According to r2SCAN+U, Ni8HfNb15O48 (P1, No. 1) has a V/N of 11.2 A^3/atom.
At the r2SCAN+rVV10 level, La3SbTe3 (P2_13, No. 198) shows a V/N of 32.2 A^3/atom.
At the DFT (r2SCAN) level, VNiPt (Ama2, No. 40) shows a V/N of 12.9 A^3/atom.
According to DFT (r2SCAN), ScZr2S (P4_2/n, No. 86) has a V/N of 19.3 A^3/atom.